DFT results

1. SiH2N(CH3)2(a) → SiHN(CH3)2(a) + H(a) on CoSi2(110)-Co/Si: harmonic transition-state theory on r²SCAN+rVV10//rev-vdW-DF2 (remark: the same calculation in rev-vdW-DF2 missed its lab check on barriers) log10(k_rev/s⁻¹) at 300 °C, per site at unit coverages 10.9
2. dissociation Si2H6* → SiH3SiH2* + H* on the mixed Ni/Si-terminated NiSi(111) surface precovered with 1.9 dmap per nm², 1.54 nm² cell, dmap: 1-dimethylamino-2-propoxide: harmonic transition-state theory on r²SCAN+rVV10//rev-vdW-DF2 (remark: the same calculation in rev-vdW-DF2 missed its lab check on clean surfaces' barriers; the layer rearranges into a lower form than its reference; the layer has a lower arrangement that the search missed; the surface itself rearranges) log10(k_rev/s⁻¹) at 300 °C, per site at unit coverages 2.3
3. dissociation step *CH3OH → *CH3 + *OH on Cl/Mo(110) with 5.3 Cl atoms per nm² already on the surface, slab area 1.12 × 10⁻¹⁴ cm² per cell: harmonic transition-state theory on optB88-vdW//rev-vdW-DF2 (remark: the same calculation in rev-vdW-DF2 missed its lab check on clean surfaces' barriers; the layer rearranges into a higher form than its reference, and a lower one may exist; a structure isn't fully relaxed; a lower path, on which other bonds change too, may exist) log10(k_rev/s⁻¹) at 300 °C, per site at unit coverages -6.7
4. reaction Rh(cod)(Cp)* → Rh(cyclo[CCH2CH2CHCHCH2CH2CH])(Cp)* + H* on Rh(100), cod: 1,5-cyclooctadiene: harmonic transition-state theory on RPBE//rev-vdW-DF2 (remark: an adsorbate's ring lies on the surface, and has nearly left its metal; only an estimate, as no saddle converged) log10(k_rev/s⁻¹) at 300 °C, per site at unit coverages -2.0
5. surface reaction HCHO_ads → HCO_ads + H_ads on Ir(111) with 7.8 × 10¹⁴ cm⁻² of preadsorbed Cl, slab area 1.03 × 10⁻¹⁴ cm² per cell: harmonic transition-state theory on rev-vdW-DF2 (remark: this method missed its lab check on clean surfaces' barriers; the layer rearranges into a higher form than its reference, and a lower one may exist; the search may have missed a lower arrangement of the layer) log10(k_rev/s⁻¹) at 300 °C, per site at unit coverages 6.6
6. O2(ads) → 2 O(ads) on the Ru(10-15) surface with a preadsorbed Me-amd coverage of 2.4 nm⁻², 1.69 nm² cell, Me-amd: N,N'-dimethylacetamidinate: harmonic transition-state theory on rev-vdW-DF2 (remark: this method missed its lab check on clean surfaces' barriers) log10(k_rev/s⁻¹) at 300 °C, per site at unit coverages -17.1
7. the reaction SiI3* → SiI2* + I* on Si-terminated hexagonal MoSi2(10-11): harmonic transition-state theory on r²SCAN+rVV10//rev-vdW-DF2 (remark: the same calculation in rev-vdW-DF2 missed its lab check on barriers; the surface itself rearranges; further bonds break past the saddle) log10(k_rev/s⁻¹) at 300 °C, per site at unit coverages 4.8
8. the reaction SiH3Cl* → SiH2Cl* + H* on Si-terminated Mo3Si(110) precovered with 5.9 I per nm², 1.35 nm² cell: harmonic transition-state theory on RPBE//rev-vdW-DF2 (remark: the layer rearranges into a higher form than its reference, and a lower one may exist; getting through the layer probably has a higher barrier) log10(k_rev/s⁻¹) at 300 °C, per site at unit coverages 13.1, base-10 logarithm of the reaction probability per incident gas molecule at 300 °C, if not blocked by the layer -17.3